We ran DFT (PBE) on Li8VO6 (#148) (+1.5% biaxial strain parallel to (0001)) and found that its net moment is 0.1 μB per atom. When γ′-Fe2Ni2N (+2.4% biaxial strain parallel to (001)) is calculated with DFT (PBEsol), the net moment is 1.3 μB per atom. We ran hybrid DFT (HSE06) on Y2CoTiO6 (#225) (in the unit cell of La2CoTiO6) (remark: doubtful: the run may have ended in a false, metastable or unconverged electronic or spin state) and found that its net moment is 0.1 μB per atom. Experiment gives CoPd3 (phase not stated) a saturation moment per atom of 0.84 μB. We ran DFT (PBEsol) on CoPd3 (#194) and found that its net moment is 0.8 μB per atom. As measured, unstrained Co (fcc, Fm-3m) has a saturation moment per atom of 1.7 μB (approximate value). When Co (Fm-3m) (+1.5% uniaxial strain along [111], other dimensions held) is calculated with DFT-LDA, the net moment is 1.5 μB per atom. When MnNBr (#187) is calculated with rVV10 (remark: not the ground state), the net moment is 1.3 μB per atom. We ran DFT (PBE) on ilmenite-type MnSnO3 ((0001) in-plane biaxial strain of +3%, no out-of-plane cell relaxation) and found that its net moment is 0.0 μB per atom. We ran LAK on Mn3SeO6 (#146) (in the unit cell of Mn3TeO6) and found that its net moment is 0.7 μB per atom. When MnFeAlSb (#4) (ε_[001] = -3%, uniaxial) is calculated with DFT (PBE), the net moment is 0.8 μB per atom. When Fe3Co2Ni7 (#47) ((001) in-plane biaxial strain of -3%, no out-of-plane cell relaxation) is calculated with DFT (PBE), the net moment is 1.3 μB per atom. We ran DFT (PBE) on PrLiOS (#129) and found that its net moment is 0.5 μB per atom. When TiCrSb (#189) is calculated with DFT (PBE), the net moment is 0.7 μB per atom. We ran DFT (PBE) on MnCu2As (#141) and found that its net moment is 0.0 μB per atom. We ran DFT (PBE) on La2Co3 (Cmce) (+3% uniaxial strain along [100]) and found that its net moment is 0.4 μB per atom. We ran DFT (PBE) on HfTaV2S8 (#10) (remark: doubtful: the cells may be in different spin or electronic states, so their differences needn't come from the stated change) and found that its net moment is 0.2 μB per atom. We ran DFT (PBEsol) on PbNi2O3 (#65) (in the unit cell of PbPd2O3) and found that its net moment is 0.3 μB per atom. When LaCeBr6 (#174) is calculated with hybrid DFT (HSE06), the net moment is 0.1 μB per atom. We ran RPBE+U on Pr2NiTiO6 (#225) (12 GPa) and found that its net moment is 0.6 μB per atom. We ran PBE+U on ScBi2FeO6 (#146) (+0.5% biaxial strain parallel to (0001)) and found that its net moment is 0.5 μB per atom. We ran DFT (PBEsol) on SrBaRhO4 (#107) ((001) in-plane biaxial strain of +2.4%, no out-of-plane cell relaxation) (remark: doubtful) and found that its net moment is 0.1 μB per atom. We ran DFT (r2SCAN) on K2Fe2O3 (#199) and found that its net moment is 0.0 μB per atom. We ran DFT (r2SCAN) on Co2Pd (#164) and found that its net moment is 1.4 μB per atom. When CoPdNi2 (#25) (+2.4% biaxial strain parallel to (010)) is calculated with TPSS, the net moment is 0.9 μB per atom. When BaIn2V4O12 (#82) is calculated with PBE+U, the net moment is 0.0 μB per atom. When BeNiO2 (#156) is calculated with AM05, the net moment is 0.5 μB per atom. We ran DFT-LDA on a 2D form of VTe2 (biaxial in-plane strain ε = +3%) and found that its net moment is 0.1 μB per atom. We ran DFT (PBE) on ScMn8Al4 (#5) and found that its net moment is 0.0 μB per atom. We ran DFT (PBEsol) on Ru4GeSi (P-6m2) (at 2 GPa) (remark: doubtful) and found that its net moment is 0.2 μB per atom. When LaGd3O6 (P3m1) is calculated with RPBE+U, the net moment is 2.1 μB per atom. We ran DFT (r2SCAN) on VSe2 (#164) (remark: not the ground state; doubtful) and found that its net moment is 0.3 μB per atom. When K4CuCrS4 (#23) (+2% biaxial strain parallel to (001)) is calculated with DFT-LDA, the net moment is 0.3 μB per atom. We ran DFT (r2SCAN) on NaFeSn3O8 (#8) and found that its net moment is 0.0 μB per atom.